YAgW2O8 (space group C2/m, monoclinic) | r2SCAN | G: 41.8 GPa | modulus of elasticity: 112 GPa | Poisson's ratio σ: 0.34 | mass density: 7.55 g/cm3 | inverse volume compressibility: 113 GPa | universal anisotropy index A^U: 0.57
CrNi3As4 (space group P2/m, monoclinic) | r2SCAN | G: 56.4 GPa | modulus of elasticity: 148 GPa | Poisson's ratio σ: 0.31 | mass density: 7.45 g/cm3 | inverse volume compressibility: 129 GPa | universal anisotropy index A^U: 0.24
ScZrGa4 (space group Imm2) | r2SCAN | G: 66.1 GPa | modulus of elasticity: 164 GPa | Poisson's ratio σ: 0.24 | mass density: 6.56 g/cm3 | inverse volume compressibility: 104 GPa | universal anisotropy index A^U: 0.20
Ca6Ga5Al (space group Cmmm, orthorhombic) | r2SCAN | G: 27.3 GPa | modulus of elasticity: 67.3 GPa | Poisson's ratio σ: 0.23 | mass density: 3.49 g/cm3 | inverse volume compressibility: 41.8 GPa | universal anisotropy index A^U: 2.4
ZnAl2Se2S2 (space group C2, monoclinic) | r2SCAN | G: 29.4 GPa | modulus of elasticity: 73.3 GPa | Poisson's ratio σ: 0.25 | mass density: 3.59 g/cm3 | inverse volume compressibility: 48.2 GPa | universal anisotropy index A^U: 0.95
Sc2HfIr3 (space group P4/mmm, tetragonal) | r2SCAN | G: 81.4 GPa | modulus of elasticity: 212 GPa | Poisson's ratio σ: 0.30 | mass density: 13.8 g/cm3 | inverse volume compressibility: 181 GPa | universal anisotropy index A^U: 0.12
Sr3Mg2Al9 (space group Immm, orthorhombic) | r2SCAN | G: 35.1 GPa | modulus of elasticity: 85.8 GPa | Poisson's ratio σ: 0.22 | mass density: 2.88 g/cm3 | inverse volume compressibility: 51.2 GPa | universal anisotropy index A^U: 0.41
CrV3O8 (space group Cm) | r2SCAN+U | G: 74.3 GPa | modulus of elasticity: 195 GPa | Poisson's ratio σ: 0.31 | mass density: 4.06 g/cm3 | inverse volume compressibility: 172 GPa | universal anisotropy index A^U: 0.58
Sr3AlN3 (space group P21/c, monoclinic) | r2SCAN | G: 40.8 GPa | modulus of elasticity: 106 GPa | Poisson's ratio σ: 0.30 | mass density: 4.63 g/cm3 | inverse volume compressibility: 85.4 GPa | universal anisotropy index A^U: 0.53
YBiOS2 (space group P4/nmm, tetragonal) | r2SCAN+rVV10 | G: 32.2 GPa | modulus of elasticity: 84.1 GPa | Poisson's ratio σ: 0.31 | mass density: 5.91 g/cm3 | inverse volume compressibility: 68.9 GPa | universal anisotropy index A^U: 3.5
TlV3O6(SeO3)2 (space group P63, hexagonal) | r2SCAN+rVV10 | G: 26.2 GPa | modulus of elasticity: 66.2 GPa | Poisson's ratio σ: 0.26 | mass density: 4.82 g/cm3 | inverse volume compressibility: 39.9 GPa | universal anisotropy index A^U: 0.71
SrPdAg4 (space group P-6m2, hexagonal) | r2SCAN | G: 31.3 GPa | modulus of elasticity: 83.1 GPa | Poisson's ratio σ: 0.33 | mass density: 8.32 g/cm3 | inverse volume compressibility: 79.8 GPa | universal anisotropy index A^U: 0.08
Y2NiIr3Si4 (space group P-4m2, tetragonal) | r2SCAN | G: 58.4 GPa | modulus of elasticity: 158 GPa | Poisson's ratio σ: 0.35 | mass density: 9.44 g/cm3 | inverse volume compressibility: 176 GPa | universal anisotropy index A^U: 0.36
Mg4Pt2InGe (space group P-6m2, hexagonal) | r2SCAN | G: 46.3 GPa | modulus of elasticity: 119 GPa | Poisson's ratio σ: 0.29 | mass density: 7.50 g/cm3 | inverse volume compressibility: 91.3 GPa | universal anisotropy index A^U: 0.52
Ba2ScAlSe5 (space group Cmc21, orthorhombic) | r2SCAN+rVV10 | G: 22.7 GPa | modulus of elasticity: 57.9 GPa | Poisson's ratio σ: 0.28 | mass density: 4.90 g/cm3 | inverse volume compressibility: 42.3 GPa | universal anisotropy index A^U: 0.91
Sc2RhAg (space group P4/mmm, tetragonal) | r2SCAN | G: 27.2 GPa | modulus of elasticity: 75.4 GPa | Poisson's ratio σ: 0.39 | mass density: 6.84 g/cm3 | inverse volume compressibility: 109 GPa | universal anisotropy index A^U: 1.7